Computed values

formula  case  functional  remark  result
reaction CH3* + O* → CH2* + OH* on the Ni(111) surface  -  rev-vdW-DF2  this method missed its lab check  ΔE‡ from the separately adsorbed reactants 1.29 eV
α-cristobalite SiO2(101) surface with 4.9 single silanol groups per nm²  C atom (bonded to 2 H, N and C) of intact adsorbed AlH3(NEtMe2), at a coverage of 0.61/nm²  r2SCAN on r2SCAN+rVV10 geometries  -  initial-state Bader charge of C (no core hole) 0.33 e; Bader charge of C with the core hole (hole charge included) -0.77 e; change in adsorbate Bader electron population from the ground state to the core-hole state (overestimates electron transfer) 0.06
a single Rh adatom on TiN(111), with a full layer of O in the places of the next N  -  r2SCAN+rVV10  an idealized termination  adatom–O bond length (shortest) at the most stable site 2.12 angstrom; vertical adatom height in the most favourable adsorption site, referenced to the clean surface's outermost atom 1.00 angstrom; Bader charge q in the most favorable site 0.25 e; absolute Hirshfeld spin moment of the adatom at its most stable site 0.00 Bohr magnetons
reaction cyclo[CH2CH2CHCHCH]* → CpH* + H* on Mo/N-terminated β-Mo2N(001)  -  optB88-vdW//rev-vdW-DF2  not checked against measurements  energy of reaction with all species adsorbed separately -0.31 eV